Simulation summary

Q: What does GGA-PBE give for Sc2In2AlN5 (Imm2)?
A: The lowest ω_opt(Γ) (< 0 if imaginary) is -197.4 cm^-1.

Task: estimate the rev-vdW-DF2 result for P substituting for Se (next to 3 Mo) in SnMoSe4 (P-6m2) (1 in 16).
Answer: substitution energy 0.91 eV

Task: estimate the GGA-PBE result for H_i (q = 0) in ordered Mg0.25Zn0.75Te (P-43m) (periodic cell with 32 atoms).
Answer: maximum change in position of a host atom 0.582 Å

Q: What does GGA-PBE give for Bi_Si (next to 3 Ge, 2 Si and 5 W) in W3GeSi5 (Fmm2) (substitution level 1/15)?
A: The density of states N(E) averaged over approximately EF ± 0.4 eV is 0.201 states/eV per atom.

Task: estimate the r²SCAN result for Na4BrF3 (Pm-3m) (remark: doubtful: the cell and its end members may not have kept one structure).
Answer: alloy formation enthalpy from the Fm-3m parent compounds NaF and NaBr 226.0 meV per atom

Q: What does r²SCAN give for Al4P3As (R3m)?
A: The theoretical minimum vertical band gap is 2.604 eV.

Task: estimate the optB86b-vdW result for a sheet of 2H-WTe2 (P63/mmc) (1 layer).
Answer: E_vac − E_CBM 3.73 eV

Q: What does PW91 give for an ordered SrHf0.5Zr0.5O3(100) slab (I4/m) (5.7 Å thin film)?
A: The theoretical minimum vertical band gap is 4.219 eV.

Q: What does SevenNet-0 (machine-learned potential) give for C_N in willemite-II trisilicon tetranitride (I-43d) (substitution level 1/16)?
A: The substitution energy is 3.32 eV.

Task: estimate the rev-vdW-DF2 result for Cu_i (q = 0) in ordered MoS0.25Te1.75 (P3m1) (periodic cell with 36 atoms) (remark: doubtful).
Answer: net spin magnetic moment per cell 0.321 μ_B and largest single-site spin moment (m_max) 0.137 μ_B

Q: What does WC give for a VNbN2(11-20) slab (P3m1) (6.2 Å thin film) (remark: doubtful)?
A: The density of states N(E) averaged over approximately EF ± 0.2 eV is 0.402 states/eV per atom.

Q: What does GGA-PBE give for a tungsten diphosphide(010) slab (Cmc21) (11.2 Å thin film)?
A: The electron work function is 4.91 eV.

Task: estimate the HSE06@PBE result for Sn substituting for Al (site 1 of 2) in AlF3 (Cmcm) (1 in 6).
Answer: theoretical gap between the highest occupied and lowest unoccupied levels 1.278 eV, net spin magnetic moment per cell 1 μ_B and largest single-site spin moment (m_max) 0.361 μ_B

Task: estimate the rVV10 result for Sn2Cu3Ni3 (Pm).
Answer: density of states N(E) averaged over approximately EF ± 0.4 eV 0.519 states/eV per atom

Task: estimate the PBE+D3(BJ) result for SnSeS (Imma).
Answer: incompressibility 38 GPa

Task: estimate the PBE+D3(BJ) result for a freestanding sheet of ordered InSe0.75S0.25 (Cm) (1 layer thick).
Answer: harmonic mean of the directional hole effective masses 3.565 mₑ